{"formula": "Zr3Sc", "sg": "Pm-3m", "xc": "revPBE", "density of electronic states g(E) within roughly 0.2 eV on either side of the Fermi level [states/eV per atom]": 1.599, "average vF [10⁵ m/s]": 3.178}
{"formula": "CdSe", "sg": "P63/mmc", "xc": "GGA-PBEsol", "remark": "doubtful", "density of electronic states g(E) within roughly 0.2 eV on either side of the Fermi level [states/eV per atom]": 0.026}
{"formula": "fluorite-type PtIn2", "xc": "GGA-PBEsol", "density of electronic states g(E) within roughly 0.2 eV on either side of the Fermi level [states/eV per atom]": 0.379, "average vF [10⁵ m/s]": 11.39, "direction-averaged Drude plasma frequency [eV]": 7.809, "ρ0λ averaged over transport directions [10⁻¹⁶ Ω m²]": 9.469}
{"formula": "Nb4CN3", "sg": "P4/mmm", "xc": "GGA-PBEsol", "density of electronic states g(E) within roughly 0.2 eV on either side of the Fermi level [states/eV per atom]": 0.443, "Voigt–Reuss–Hill shear modulus [GPa]": 168.4, "aggregate Young's modulus Y (VRH) [GPa]": 431.6, "second-order elastic constant C11 [GPa]": 551.8, "second-order elastic constant C12 [GPa]": 310.8, "second-order elastic constant C13 [GPa]": 129.4}
{"formula": "hexagonal MoP", "xc": "GGA-PBE", "density of electronic states g(E) within roughly 0.2 eV on either side of the Fermi level [states/eV per atom]": 0.411, "average vF [10⁵ m/s]": 5.949}
{"formula": "Ti4V2CN", "sg": "P-3m1", "case": "in the unit cell of Ti4Al2CN", "xc": "LDA", "density of electronic states g(E) within roughly 0.2 eV on either side of the Fermi level [states/eV per atom]": 1.241}
{"formula": "GaAlNP", "sg": "Pmm2", "xc": "GGA-PBE", "remark": "doubtful", "density of electronic states g(E) within roughly 0.2 eV on either side of the Fermi level [states/eV per atom]": 0.034}
{"formula": "NiB", "sg": "Cmcm", "case": "-0.8% biaxial strain in the (100) plane", "xc": "WC", "density of electronic states g(E) within roughly 0.2 eV on either side of the Fermi level [states/eV per atom]": 0.284, "average vF [10⁵ m/s]": 4.476}